Simulation summary

The I–vacancy complex in Pd in No. 225 (exposed to HI and H2 at 1 bar each, equilibrium vacancy population, compound formation suppressed) was studied in RPBE on rescaled r2SCAN geometries (remark: not checked against measurements; run without spin, though r2SCAN would give the crystal moments), where its common logarithm of the equilibrium I-to-host atom ratio in solid solution at 100 °C equals -16.9, its common logarithm of the equilibrium I-to-host atom ratio in solid solution at 400 °C equals -11.4 and its common logarithm of the equilibrium I-to-host atom ratio in solid solution at 800 °C equals -8.8.
I trapped at a vacancy in Al in Fm-3m (vacancies in equilibrium, under 1 bar of I2, if no compound forms) was studied in r2SCAN (remark: not checked against measurements), where its common logarithm of the equilibrium I-to-host atom ratio in solid solution at 100 °C equals -49.2, its common logarithm of the equilibrium I-to-host atom ratio in solid solution at 400 °C equals -29.2 and its common logarithm of the equilibrium I-to-host atom ratio in solid solution at 800 °C equals -19.9.
Within r2SCAN, an I_i center in AlIr in No. 221 (HI/H2 atmosphere at 1 bar per gas, in the absence of compound formation) (remark: not checked against measurements; the real crystal is probably full of vacancies, unlike this ideal one; the small cell strains the interstitial, raising its energy) is found to have a common logarithm of the equilibrium I-to-host atom ratio in solid solution at 100 °C of -200.9, a common logarithm of the equilibrium I-to-host atom ratio in solid solution at 400 °C of -113.6 and a common logarithm of the equilibrium I-to-host atom ratio in solid solution at 800 °C of -73.1.